When NbSi6Ta2 (space group C222, No. 21) (keeping the NbV2Si6 lattice) is calculated with BLYP, the density of states within about 0.2 eV of the Fermi energy is 0.352 states/eV per atom. When BiSSb3Te5 (space group R3m, No. 160) is calculated with MACE-MPA-0+D3(BJ) (machine-learned potential), the mean atomic volume is 30.5 Å3/atom. We ran DFT-PBE on Ge5NdSiV6 (space group Cmcm, No. 63) and found that its a-axis length is 8.480 Å, its lattice constant b is 18.25 Å and its lattice parameter c is 5.276 Å. As measured, unstrained MgS (Fm-3m) has a refractive index of 2.271 (at 589 nm, 298 K). As measured, unstrained MgS (rock-salt, Fm-3m) has an electronic permittivity of 5.11. We ran DFT (LDA) on rock-salt MgS (space group Fm-3m) (-1% biaxial strain in the (001) plane) and found that its lowest zone-center optical phonon frequency (negative if imaginary) is 237.4 cm⁻¹, its orientationally averaged electronic relative permittivity ε_r,∞ is 5.510, its directionally averaged long-wavelength refractive index is 2.347 and its extraordinary minus ordinary refractive index is 0.009. We ran DFT-PBEsol on Zr2PtCu (space group P4/mmm) and found that its mean atomic volume is 17.5 Å3/atom. We ran PET-OMat-S (machine-learned potential) on Ag3PTe4 (space group I-42m, No. 121) and found that its elastic constant C44 is 17.59 GPa, its Poisson's ratio from the Hill-averaged bulk and shear moduli is 0.371, its v_L (polycrystal) is 3.113 km/s, its transverse wave speed c_T in a polycrystalline solid is 1.409 km/s and its θ_D from the mean sound velocity is 150.0 K. When Pt2Mg3 (space group P63/mmc) is calculated with PET-OMAD-S (machine-learned potential) (remark: without LO-TO splitting), the ω_max(Γ) is 276 cm⁻¹. When WZ AsGa ((0001) plane strained biaxially by +1.5%) is calculated with GFN1-xTB (tight binding), the strain energy is 4.056 meV atom⁻¹ and the mean in-plane stress (negative in compression) is 1.756 GPa.